{"compound": "methylated a-SiO2 representing SiOCH, with surface densities of 2.8 nm⁻² for Si-CH3 and 1.4 nm⁻² for OH", "system": "reaction OH* + BuSH → SBu* + H2O (BuSH = butanethiol), 1.45 nm² supercell", "method": "r2SCAN+rVV10", "remark": "one patch of a glass that a learned potential made; the slab may have a lower form", "r(Si–S) for the bond formed, product structure [angstrom]": 2.09}